Calculated properties

formula & symmetry & functional & shear modulus (Hill average) [GPa] & Young's modulus (Hill average) [GPa] & elastic constant C11 [GPa] & elastic constant C12 [GPa] & elastic constant C13 [GPa] & elastic constant C33 [GPa] \\
\hline
Cu1 Ta1 Ti1 & P4/nmm, tetragonal & SevenNet-l3i5 (machine-learned potential) & 33.90 & 95.29 & 184.3 & 151.8 & 160.8 & 209.5 \\